- orthorhombic Ag$_8$SiS$_6$ (space group Pmn2$_1$): r2SCAN shifted to the HSE06 gap RI (long-wavelength limit) 2.72, ε$_∞$ 7.42, refractive index at 589 nm 2.89, birefringence Δn at long wavelengths 0.023, birefringence at 589 nm 0.058, direct absorption onset at α = 1 μm⁻¹ 1.41 eV
- monoclinic VSrSi$_2$O$_6$ (space group C2/c): r2SCAN+U maximum local spin magnetic moment μ$_{spin}$ within a sphere 2.26 Bohr magnetons
- tetragonal cesium indium germanide CsInGe (space group P4/nmm): r²SCAN In 5s projected DOS at the Fermi level (states/eV per In atom) 0.040, In 5p projected DOS at the Fermi level (states/eV per In atom) 0.081, Ge 4s projected DOS at the Fermi level (states/eV per Ge atom) 0.007, Ge 4p projected DOS at the Fermi level (states/eV per Ge atom) 0.38
- ZnVO3 (space group C2/c): r2SCAN+U linear pressure coefficient of E$_g$ -10.0 meV/GPa, calculated bandgap volume deformation potential α$_V$ 1.74 eV, calculated rate of change of the minimum vertical gap with the natural logarithm of volume 1.82 eV, slope of ln(magnetic moment) vs. ln(volume) 0.36, modulus of hydrostatic compression 174 GPa